First-principles data

Task: estimate the r2SCAN meta-GGA result for HfTiCSb [P63mc].
Answer: K_0 149 GPa